Computed values

With r2SCAN+rVV10, we obtain for HfO2:La,Ta (12.5 and 12.5 cat%, respectively) in the monoclinic P21/c phase (stress-free, Hf24La4Ta4O64 SQS supercell, one configuration) a monoclinic angle of 98.5 degrees and a volume per cation site of 35.24 Å³. With r2SCAN+rVV10, we obtain for Ge-substituted Hf0.5Zr0.5O2 (monoclinic, P21/c) with a Ge cation fraction of 18.8% (stress-free, Hf13Zr13Ge6O64 SQS supercell, one configuration) (remark: the monoclinic phase is strongly distorted) a monoclinic angle of 97.2 degrees and a volume per cation site of 34.01 Å³. Calculations on monoclinic P21/c Hf0.75Zr0.25O2 with 12.5% cation-site Al doping and 3.12% of O sites vacant for charge compensation (stress-free, Hf21Zr7Al4O62 SQS supercell, one configuration) with r2SCAN+rVV10 yield a monoclinic angle of 98.7 degrees and a volume per cation site of 33.97 Å³. Calculations on monoclinic (P21/c) HfO2 with Al on 6.25% of the cation sites and Nb on 6.25% of the cation sites (stress-free, one quasi-random Hf28Al2Nb2O64 cell) with r2SCAN+rVV10 yield a monoclinic angle of 98.9 degrees and a volume per cation site of 33.81 Å³. With r2SCAN+rVV10, we obtain for ZrO2:La,Ta (6.25 and 6.25 cat%, respectively) in the monoclinic P21/c phase (stress-free, Zr28La2Ta2O64 SQS supercell, one configuration) a monoclinic angle of 98.7 degrees and a volume per cation site of 35.51 Å³. Calculations on Ti-substituted ZrO2 (monoclinic, P21/c) with a Ti cation fraction of 6.25% (ε_xx = ε_yy = +3% referred to the polar phase's (001) plane, this phase's own lowest-energy orientation, one SQS realization, Zr30Ti2O64) with r2SCAN+rVV10 yield a monoclinic angle of 99.4 degrees, a volume per cation site of 35.36 Å³ and an in-plane film stress, averaged over the two in-plane directions (tensile > 0) of 3.9 GPa. Calculations on P21/c-phase HfO2 with 6.25% of cation sites Al, 6.25% of cation sites Sc and 3.12% of O sites vacant to compensate charge (stress-free, Hf28Al2Sc2O62 SQS supercell, one configuration) with r2SCAN+rVV10 yield a monoclinic angle of 99.4 degrees and a volume per cation site of 33.91 Å³. Calculations on ZrO2:Si,Ti (6.25 and 6.25 cat%, respectively) in the monoclinic P21/c phase (stress-free, Zr28Si2Ti2O64 SQS supercell, one configuration) with r2SCAN+rVV10 (remark: the monoclinic phase is strongly distorted) yield a monoclinic angle of 97.7 degrees and a volume per cation site of 34.45 Å³.